First-principles data

vdW-DF-cx predicts that TiSbP$_{3}$ (space group Pm) has a density of states within about 0.4 eV of the Fermi level of 0.486 states/eV per atom.
PBEsol gives a neutral zinc vacancy defect (v$_{Zn}$) (5-fold site) in Ca$_{2}$Ag$_{4}$Zn$_{3}$Al (space group P-4m2) (cell size N$_{atoms}$ = 30) (remark: doubtful: it relaxed to a cell whose proportions differ from the given one's by over 8%) a density of states within about 0.4 eV of the Fermi level of 0.440 states/eV per atom.
r²SCAN gives hafnium substituting for titanium (Hf$_{Ti}$) (6-fold site) in Ti$_{4}$C$_{3}$Ge MAX phase (x_Hf = 3.12%) a density of states within about 0.4 eV of the Fermi level of 0.269 states/eV per atom.
OFR2 gives Pa$_{3}$P$_{4}$ (space group I-43d) a density of states within about 0.4 eV of the Fermi level of 1.407 states/eV per atom.
HSE06 gives a neutral rhodium vacancy defect (v$_{Rh}$) in LaRhGe$_{2}$ (space group Cmcm) (cell size N$_{atoms}$ = 32) a density of states within about 0.4 eV of the Fermi level of 0.404 states/eV per atom.
PBEsol predicts that a neutral antimony-on-arsenic antisite defect (Sb$_{As}$) in ordered InAs$_{0.25}$Sb$_{0.75}$ (space group P-1) (cell size N$_{atoms}$ = 32) has a density of states within about 0.4 eV of the Fermi level of 0.556 states/eV per atom.
PBEsol+SOC predicts that palladium substituting for iridium (Pd$_{Ir}$) in IrRhZnGa (space group F-43m) (x_Pd = 25%) has a density of states within about 0.4 eV of the Fermi level of 0.243 states/eV per atom.
r²SCAN+rVV10 predicts that a neutral nickel vacancy defect (v$_{Ni}$) in TaNi$_{2}$Al$_{3}$ (space group P4/mmm) (cell size N$_{atoms}$ = 24) has a density of states within about 0.4 eV of the Fermi level of 0.344 states/eV per atom.
MS-B86bl gives L10 VIr a density of states within about 0.4 eV of the Fermi level of 1.025 states/eV per atom.
HSE06 predicts that oxygen substituting for nitrogen (O$_{N}$) in Sr$_{2}$RhPtN (space group P4/mmm) (x_O = 16.7%) has a density of states within about 0.4 eV of the Fermi level of 0.206 states/eV per atom.
rev-vdW-DF2 predicts that lead substituting for indium (Pb$_{In}$) in Hf$_{4}$In$_{2}$BN (space group P-3m1) (substituted fraction x = 1/8) has a density of states within about 0.4 eV of the Fermi level of 0.382 states/eV per atom.
rVV10 gives silver substituting for vanadium (Ag$_{V}$) in 1T-VS$_{2}$ (substituted fraction x = 1/9) a density of states within about 0.4 eV of the Fermi level of 0.690 states/eV per atom, a spin polarisation near the Fermi level of 28.01 %, a net spin moment of the cell of 5.931 μB and a largest spin moment on one atom of 0.909 μB.
PBEsol predicts that Cu$_{2}$ZnPbS$_{4}$ (space group Pmn2$_{1}$) has a density of states within about 0.4 eV of the Fermi level of 0.416 states/eV per atom.
vdW-DF2 predicts that a neutral germanium vacancy defect (v$_{Ge}$) (site 4 of 5) in Sn$_{2}$Ge$_{5}$C (space group Pm) (cell size N$_{atoms}$ = 32) has a density of states within about 0.4 eV of the Fermi level of 0.247 states/eV per atom.
PBEsol gives tantalum substituting for neptunium (Ta$_{Np}$) (next to 4 O and 2 S) in Np$_{4}$SO$_{3}$ (space group Pm-3m) (x_Ta = 6.25%) (remark: doubtful) a density of states within about 0.4 eV of the Fermi level of 1.997 states/eV per atom and a spin polarisation near the Fermi level of 72.80 %.
r²SCAN+SOC predicts that chlorine substituting for carbon (Cl$_{C}$) in 211 MAX phase Ti$_{2}$AlC (substituted fraction x = 1/8) has a density of states within about 0.4 eV of the Fermi level of 0.432 states/eV per atom.
MVS predicts that arsenic substituting for manganese (As$_{Mn}$) in L21 MnCo$_{2}$Ge (x_As = 25%) has a density of states within about 0.4 eV of the Fermi level of 0.442 states/eV per atom, a spin polarisation near the Fermi level of 6.70 %, a net spin moment of the cell of 18.4 μB and a largest spin moment on one atom of 3.441 μB.
HSE06 predicts that bismuth substituting for indium (Bi$_{In}$) (next to 2 In and 10 Sr) in Sr$_{7}$In$_{3}$O$_{2}$ (space group P2/m) (substituted fraction x = 1/6) has a density of states within about 0.4 eV of the Fermi level of 0.324 states/eV per atom.
PBEsol predicts that Pb substituting for Al (14-fold site) in CaCu4Al8 (space group C2/m) (1 in 16) has a density of states within about 0.4 eV of the Fermi level of 0.259 states/eV per atom.
optB88-vdW predicts that a neutral palladium vacancy defect (v$_{Pd}$) (site 3 of 5) in ScPd$_{14}$Zn (space group P4/mmm) (cell size N$_{atoms}$ = 32) has a density of states within about 0.4 eV of the Fermi level of 1.121 states/eV per atom.
LDA predicts that neutral carbon in an interstitial position (C$_{i}$) in Ba$_{4}$Ag$_{3}$Cu (space group Pmm2) (cell size N$_{atoms}$ = 32) has a density of states within about 0.4 eV of the Fermi level of 0.653 states/eV per atom.
HSEsol predicts that Ba6Ga2O (space group P21/c) has a density of states within about 0.4 eV of the Fermi level of 0.770 states/eV per atom.
r²SCAN+rVV10 gives a neutral nickel-on-aluminum antisite defect (Ni$_{Al}$) (next to 9 Al and 3 Ni) in NiCuAl$_{2}$ (space group Cm) (cell size N$_{atoms}$ = 36) a density of states within about 0.4 eV of the Fermi level of 0.529 states/eV per atom.
r²SCAN predicts that NbSnPb (space group Cc) has a density of states within about 0.4 eV of the Fermi level of 0.514 states/eV per atom, a shear modulus (Hill average) of 45.21 GPa, a Young's modulus (Hill average) of 117.3 GPa, an energy of mixing from NbSn2 and NbPb2 in the Fddd structure of 8.360 meV/atom, a Poisson's ratio (Hill average) of 0.297 and a longitudinal speed of sound in a polycrystal of 3.978 km/s.
PBEsol gives a neutral titanium-on-cobalt antisite defect (Ti$_{Co}$) (site 2 of 4) in TiWCo$_{8}$Al$_{2}$ (space group P3m1) (cell size N$_{atoms}$ = 36) a density of states within about 0.4 eV of the Fermi level of 1.217 states/eV per atom, a spin polarisation near the Fermi level of -10.16 %, a net spin moment of the cell of 8.536 μB and a largest spin moment on one atom of 0.908 μB.
HSE03 gives Tl substituting for In (next to 4 In and 2 Se) in In2Se (space group C2/m) (1 in 16) a density of states within about 0.4 eV of the Fermi level of 0.157 states/eV per atom.
r²SCAN predicts that Si$_{2}$GeC$_{2}$ (space group Cm) has a density of states within about 0.4 eV of the Fermi level of 0.081 states/eV per atom and an energy of mixing from Ge3C2 and Si3C2 in the Imm2 structure of -34.18 meV/atom.
r²SCAN+SOC gives scandium substituting for yttrium (Sc$_{Y}$) (next to 2 Cu, 3 S and 1 Se) in Y$_{4}$CuSeS$_{2}$ (space group P2/m) (substituted fraction x = 1/16) a density of states within about 0.4 eV of the Fermi level of 0.505 states/eV per atom.
optB86b-vdW predicts that bismuth substituting for platinum (Bi$_{Pt}$) in Cu3Au-type TiPt$_{3}$ (substituted fraction x = 1/24) has a density of states within about 0.4 eV of the Fermi level of 0.933 states/eV per atom.
r²SCAN predicts that titanium substituting for tantalum (Ti$_{Ta}$) in Ta$_{2}$Pd$_{9}$Zn (space group P4/mmm) (substituted fraction x = 1/8) (remark: doubtful) has a density of states within about 0.4 eV of the Fermi level of 0.213 states/eV per atom.
MGGAC predicts that Sc$_{3}$Ni$_{4}$Ge$_{2}$Si$_{2}$ (space group Immm) has a density of states within about 0.4 eV of the Fermi level of 0.472 states/eV per atom.
r²SCAN gives FeNi$_{5}$ (space group Amm2) a density of states within about 0.4 eV of the Fermi level of 0.996 states/eV per atom, a spin polarisation near the Fermi level of -70.39 % and a largest spin moment on one atom of 3.035 μB.